DFT results

CuIn₄SbS₈ (space group R3m, no. 160); HSE06 with spin–orbit coupling; intrinsic carrier concentration at room temperature 2.3e+16 cm^-3; intrinsic carrier concentration at 600 K 1.8e+18 cm^-3; intrinsic carrier concentration at 900 K 8.7e+18 cm^-3
Ag₃PS₄ (space group Pmn2₁, no. 31); r2SCAN; elastic stiffness C44 11.2 GPa; elastic stiffness C55 13.0 GPa; elastic stiffness C66 12.2 GPa
La₂TiVO₆ (space group P2₁/c, no. 14), 300 K; r2SCAN+U; κ_L along a 5.1 W m⁻¹ K⁻¹; lattice thermal conductivity κ_l in the b direction 4.1 W m⁻¹ K⁻¹; κ_lat (c axis) 5.4 W m⁻¹ K⁻¹
Mg₂GaSbO₆ (space group R3, no. 146); r2SCAN; mean phonon frequency ⟨ω⟩ for Mg atoms 342 1/cm; mean phonon frequency ⟨ω⟩ for Ga atoms 222 1/cm; mean phonon frequency ⟨ω⟩ for Sb atoms 246 1/cm; mean phonon frequency ⟨ω⟩ for O atoms 473 1/cm